When monoclinic Hf2Zr2N3 (hafnium zirconium nitride) [C2/m] is calculated with DFT-r2SCAN, the width of hyperbolic range is 0.00 eV and the mean interband ε2 from 800 to 2500 nm is 35.
When hexagonal La-Pd-Ag-In compound La3Pd2AgIn3 [P-62m] is calculated with DFT-r2SCAN, the width of hyperbolic range is 0.00 eV and the mean interband ε2 from 800 to 2500 nm is 32.
When monoclinic Sc6ZnSe3S2 [C2/m] is calculated with DFT-r2SCAN, the width of hyperbolic range is 0.00 eV and the mean interband ε2 from 800 to 2500 nm is 21.
We ran DFT-r2SCAN on tetragonal Ti-Co-Pt compound TiCoPt2 [I4/mmm] and found that its width of hyperbolic range is 0.06 eV and its mean interband ε2 from 800 to 2500 nm is 18.
We ran DFT-r2SCAN on Ni5Zn2Ge [I4/mmm] and found that its width of hyperbolic range is 0.00 eV and its mean interband ε2 from 800 to 2500 nm is 39.
When monoclinic Ba-Sn-Bi compound BaSn4Bi2 [C2/m] is calculated with r2SCAN+rVV10, the width of hyperbolic range is 0.00 eV and the mean interband ε2 from 800 to 2500 nm is 61.
When tetragonal Sc-Ni-Rh compound Sc3Ni2Rh [P4/mmm] is calculated with DFT-r2SCAN, the width of hyperbolic range is 0.00 eV and the mean interband ε2 from 800 to 2500 nm is 28.
When tetragonal CaPd4P3 (calcium palladium phosphide) [P4/mmm] is calculated with DFT-r2SCAN, the width of hyperbolic range is 0.00 eV and the mean interband ε2 from 800 to 2500 nm is 22.
When tetragonal Y-Ir-Au compound Y4IrAu3 [P4/mmm] is calculated with DFT-r2SCAN, the width of hyperbolic range is 0.00 eV and the mean interband ε2 from 800 to 2500 nm is 23.
We ran DFT-r2SCAN on tetragonal TiNi5Sb (titanium nickel antimonide) [P4/mmm] and found that its width of hyperbolic range is 0.00 eV and its mean interband ε2 from 800 to 2500 nm is 52.
When orthorhombic Mg-Hg compound Mg2Hg [Pnma] is calculated with DFT-r2SCAN, the width of hyperbolic range is 0.00 eV and the mean interband ε2 from 800 to 2500 nm is 51.
When CaYSi4 [Immm] is calculated with DFT-r2SCAN, the width of hyperbolic range is 0.00 eV and the mean interband ε2 from 800 to 2500 nm is 47.
When monoclinic Sc-Pd-Ga compound Sc2Pd2Ga [C2/c] is calculated with DFT-r2SCAN, the width of hyperbolic range is 0.00 eV and the mean interband ε2 from 800 to 2500 nm is 46.
We ran r2SCAN+rVV10 on hexagonal TaWSe4 (tantalum tungsten selenide) [P-6m2] and found that its width of hyperbolic range is 0.16 eV and its mean interband ε2 from 800 to 2500 nm is 2.4.
We ran DFT-r2SCAN on orthorhombic Sr-Pt-Ga compound SrPtGa2 [Cmcm] and found that its width of hyperbolic range is 0.00 eV and its mean interband ε2 from 800 to 2500 nm is 30.
When monoclinic Pt-Sn-Bi compound PtSnBi3 [C2/m] is calculated with r2SCAN+rVV10, the width of hyperbolic range is 0.00 eV and the mean interband ε2 from 800 to 2500 nm is 49.
We ran DFT-r2SCAN on orthorhombic La-Mg-Ni compound LaMg5Ni [Cmcm] and found that its width of hyperbolic range is 0.00 eV and its mean interband ε2 from 800 to 2500 nm is 56.
When tetragonal Mg-Zn-In compound Mg3Zn2In [P4/mmm] is calculated with DFT-r2SCAN, the width of hyperbolic range is 0.00 eV and the mean interband ε2 from 800 to 2500 nm is 40.
When Tm2Au2In [P4/mbm] is calculated with DFT-r2SCAN, the width of hyperbolic range is 0.00 eV and the mean interband ε2 from 800 to 2500 nm is 40.
We ran DFT-r2SCAN on tetragonal La2RhIr3Si4 (lanthanum rhodium iridium silicide) [P-4m2] and found that its width of hyperbolic range is 0.00 eV and its mean interband ε2 from 800 to 2500 nm is 36.
When rhombohedral Pd6Ba2BSb [R-3m] is calculated with DFT-r2SCAN, the width of hyperbolic range is 0.00 eV and the mean interband ε2 from 800 to 2500 nm is 28.
We ran DFT-r2SCAN on Mg3Ag4Zn4 [I4/mmm] and found that its width of hyperbolic range is 0.00 eV and its mean interband ε2 from 800 to 2500 nm is 27.
When rhombohedral Sc-Co-Ir compound Sc2Co3Ir [R-3m] is calculated with DFT-r2SCAN, the width of hyperbolic range is 0.00 eV and the mean interband ε2 from 800 to 2500 nm is 47.
We ran DFT-r2SCAN on hexagonal Dy-Cu-Al compound DyCuAl [P-62m] and found that its width of hyperbolic range is 0.00 eV and its mean interband ε2 from 800 to 2500 nm is 32.
We ran r2SCAN+rVV10 on hexagonal Ca-Rh-Cu-Zn compound Ca4RhCuZn2 [P-6m2] and found that its width of hyperbolic range is 0.00 eV and its mean interband ε2 from 800 to 2500 nm is 21.
We ran DFT-r2SCAN on tetragonal Y-Rh-Ga-Bi compound Y2Rh5Ga2Bi [P4/mbm] and found that its width of hyperbolic range is 0.00 eV and its mean interband ε2 from 800 to 2500 nm is 38.
We ran DFT-r2SCAN on tetragonal RuLaGe2Si [I4mm] and found that its width of hyperbolic range is 0.00 eV and its mean interband ε2 from 800 to 2500 nm is 26.
When rhombohedral Sr-La-Rh compound SrLa3Rh8 [R3m] is calculated with DFT-r2SCAN, the width of hyperbolic range is 0.00 eV and the mean interband ε2 from 800 to 2500 nm is 50.
We ran DFT-r2SCAN on monoclinic In-Ga-Sn compound In6Ga5Sn [C2/m] and found that its width of hyperbolic range is 0.00 eV and its mean interband ε2 from 800 to 2500 nm is 68.
When Ca2Pt3Ga5 [Ibam] is calculated with DFT-r2SCAN, the width of hyperbolic range is 0.00 eV and the mean interband ε2 from 800 to 2500 nm is 39.
When trigonal Ba-Sr-Pd-In compound BaSrPd2In2 [P-3m1] is calculated with DFT-r2SCAN, the width of hyperbolic range is 0.00 eV and the mean interband ε2 from 800 to 2500 nm is 28.
When orthorhombic Pt-Ga-Al compound Pt8GaAl2 [Immm] is calculated with DFT-r2SCAN, the width of hyperbolic range is 0.00 eV and the mean interband ε2 from 800 to 2500 nm is 49.